DFT results

interstitial oxygen near the interface between amorphous HfO<sub>2</sub> and the underlying amorphous In<sub>2</sub>O<sub>3</sub>, 1.1 Å into the amorphous In2O3 from interface 2, bonded to 2 In + 1 O at charge +2, bonded to 1 Hf + 3 In at charge -2 | r2SCAN meta-GGA (remark: one site in one model; shallow levels aren't counted; includes a wider rearrangement of the stack; the defect moves or rebonds away from this site; its depth differs with its charge) | stable charge state at the VBM of amorphous In<sub>2</sub>O<sub>3</sub> 2 e | stable charge state at the CBM of amorphous In<sub>2</sub>O<sub>3</sub> -2 e